compound & symmetry & system & observed & method & remark & result \\
\hline
Sr3AcMnFeTi2O12 & I4_1/amd, tetragonal & - & - & r2SCAN & - & total magnetic moment per atom 0.00 μ_B/atom \\
PrRhGe2 & Cmcm, orthorhombic & - & - & r2SCAN & - & volume per atom 20.3 Å³/atom \\
Er4Ir7Ge6 & Im-3m & (100) surface & - & r2SCAN & - & surface formation energy 2.00 J/m2 \\
Zr16Cd5Ga5N8 (0001) & P-6m2, hexagonal & - & - & r2SCAN & - & E_ads of CO (r2SCAN) -0.35 eV \\
open-framework silicon (Si24) & - & - & density 2.163 g/cm³ (Si24); Si (diamond structure, Fd-3m): cohesive energy 4.63 eV per atom & r2SCAN & - & density 2.15 g cm⁻³; decomposition energy (negative if stable) 110 meV atom⁻¹; cohesive energy Ec 4.56 eV per atom \\
In4SnBi2Te & I-42m, tetragonal & - & - & r²SCAN+rVV10 & - & shear modulus of elasticity 17 GPa; elastic modulus (E) 44 GPa \\
Nd8O9Se3 (0 0 1) & C2/m, monoclinic & - & - & r2SCAN & - & r2SCAN energy change on adsorption of CH4 without dissociation -0.15 eV \\
TlSnNb2S4 & P-6m2 & (0001) surface & - & r²SCAN+rVV10 & - & surface formation energy 0.36 J/m2 \\
Zn3BeS4 & P-43m & (100) surface & - & r²SCAN+rVV10 & - & surface formation energy 1.03 J/m2 \\
Bi3O3(AsO4) & R3m, rhombohedral & Pb substituting for Bi & - & r²SCAN, against HSE06's band edges & - & EC − ED 2.34 eV; deepest defect energy level (above the VBM or below the CBM, whichever is closer) 1.06 eV; EA − EV of the dopant 1.06 eV \\
Pd13Tl3 & Pmm2 & (412) surface & - & r2SCAN & - & r2SCAN energy change on adsorption of H2O without dissociation -0.43 eV \\
MgSi4C4O & P3m1, trigonal & - & - & PBEsol & - & total magnetic moment per atom 0.00 μ_B/atom \\
Si(SO4)2 & Pnnm & - & - & HSE06 with spin-orbit coupling where it matters, at 300 K & - & HSE06 electron DOS mass 0.48 m_0 \\
Cs2HfI4Br2 & Imm2, orthorhombic & - & - & r²SCAN+rVV10 & - & shear modulus of elasticity 8 GPa; elastic modulus (E) 19 GPa \\
stannite CuZn2GaSe4 & - & - & - & HSE06 & - & volume per atom 22.7 Å³/atom \\
LiAgCuMg4In2AlS10 & P1 & - & - & HSE06's gap, shifted by Allen-Heine-Cardona theory (r²SCAN) and a learned potential's expansion (of a structure that only it relaxed) & - & Eg (300 K, r2SCAN phonons) 2.31 eV \\
ZnS & Pa-3 & - & - & r2SCAN & - & total magnetic moment per atom 0.00 μ_B/atom \\
Heusler Co2VSn & - & - & saturation moment per atom 0.302 μB (L2_1 Heusler) & r2SCAN & - & max. atomic moment 1.20 μ_B; saturation magnetization 0.66 T; absolute value of the spin polarization at EF 100 %; min(E_non-FM) − EFM 82 meV per magnetic atom \\
LaThCN & P4/nmm & - & - & r2SCAN & - & K0 129 GPa \\
ScHf3C4 & P2/m, monoclinic & - & - & r2SCAN & - & K0 183 GPa \\
ordered K2Hg0.5Cd0.5Te & R-3m, rhombohedral & - & - & r²SCAN+rVV10 & - & computed band gap 1.85 eV \\
MnAl2O5 & Cc & - & - & HSE06 & - & computed minimum direct energy gap 3.13 eV \\
CrTa2Re2O15 & C2, monoclinic & - & - & HSE06 & - & computed band gap 2.55 eV \\
hexagonal InGaO3 & P6_3/mmc, hexagonal & - & - & HSE06 & - & HSE06 Fermi surface complexity factor for electrons 1; me* (HSE06, lightest direction) 0.24 m_0; largest principal electron effective mass (HSE06) 0.24 m_0; HSE06 minimum direct CB1–CB2 splitting near the CBM 1.89 eV; assured HSE06 conduction-band complexity factor 1; assured conduction-band density of states effective mass at the HSE06 level 0.24 m_0 \\
PtGe2Te2I2Cl2 & P-3m1, trigonal & Cu substituting for Ge & - & the study of a defect (r²SCAN+rVV10, against HSE06's band edges) & - & defect formation enthalpy at mid-gap EF under the growth conditions most favourable to the defect -0.99 eV \\
trigonal tellurium & P3_121, trigonal & - & density 6.24 g/cm³ (hexagonal-rhombohedral, metallic), cohesive energy 2 eV per atom (0 K) & r²SCAN+rVV10 & - & density 6.19 g cm⁻³; cohesive energy Ec 2.51 eV per atom \\
Sr2Pt5B2 (1 1 3) & P4/mmm, tetragonal & - & - & LDA & - & surface formation energy 1.20 J/m2 \\
NaCu5Cd2Ga4 (1 0 1) & P4/mbm, tetragonal & - & - & r2SCAN & - & E_vac − EF 4.25 eV \\
Ni6RhZn3Ga2 & P1 & (001) surface & - & r2SCAN & on the NiRhZn2 side of (001), next to Rh & dissociative adsorption barrier of gas-phase CH4 (r2SCAN) 0.55 eV; r2SCAN activation energy for dissociation of adsorbed CH4 0.63 eV; TS energy for CH4 bond scission calculated with the r2SCAN meta-GGA 0.55 eV \\
Mg2SnSiN4 & Pc & (010) surface & - & r2SCAN & - & surface formation energy 1.96 J/m2 \\
Zr(BH4)2F2 & Fmm2, orthorhombic & - & - & r²SCAN+rVV10 & - & enthalpy of formation -0.92 eV per atom \\
NiTeO3 & Pbca & neutral O vacancy & - & r²SCAN+U & - & vacancy-induced change in total magnetic moment 0.00 μ_B \\